Q: What does r2SCAN give for hexagonal InNdZn [P63/mmc, #194]?
A: The states at the Fermi level is 0.47 per eV per atom.

Q: What does r2SCAN give for Y2Pd4InSn [P-3m1]?
A: The states at the Fermi level is 0.56 per eV per atom.

Q: What does r2SCAN give for cubic Laves phase Co2Yb?
A: The states at the Fermi level is 1.10 per eV per atom.

Q: What does r2SCAN+rVV10 give for Ni3Se4 [R-3m]?
A: The states at the Fermi level is 0.39 per eV per atom.

Q: What does r2SCAN give for monoclinic IrPd3Sn4 [Pm, #6]?
A: The states at the Fermi level is 0.26 per eV per atom.

Q: What does r2SCAN give for tetragonal Au11Ba [I41/amd, #141]?
A: The states at the Fermi level is 0.29 per eV per atom.

Q: What does r2SCAN+U give for rhombohedral BiNiO3 [R3, #146]?
A: The states at the Fermi level is 0.15 per eV per atom.

Q: What does r2SCAN give for ZrPt5Au2 [Fmmm]?
A: The states at the Fermi level is 0.41 per eV per atom.

Q: What does r2SCAN+rVV10 give for Ba2Cd3Bi4 [Cmce]?
A: The states at the Fermi level is 0.32 per eV per atom.

Q: What does r2SCAN give for ScHfRu2 [P4/mmm]?
A: The states at the Fermi level is 0.40 per eV per atom.

Task: estimate the r2SCAN result for cubic CrFeMnSb [F-43m, #216].
Answer: states at the Fermi level 0.28 per eV per atom

Task: estimate the r2SCAN result for Ta6VRu5 [Cmmm].
Answer: states at the Fermi level 0.66 per eV per atom

Task: estimate the r2SCAN result for monoclinic Rh2Sc2Zn [C2/c, #15].
Answer: states at the Fermi level 0.54 per eV per atom

Q: What does r2SCAN give for rhombohedral AuC2Hf4N [R-3m, #166]?
A: The states at the Fermi level is 0.38 per eV per atom.

Task: estimate the r2SCAN result for InNb6S8 [P-3].
Answer: states at the Fermi level 0.19 per eV per atom

Q: What does r2SCAN give for PaTcSiH2 [Cmcm]?
A: The states at the Fermi level is 0.57 per eV per atom.